First-principles data

R8 Si, (10-11)-oriented surface, H-terminated 19.8 Å slab
functional: LDA
ionization potential: 4.17 eV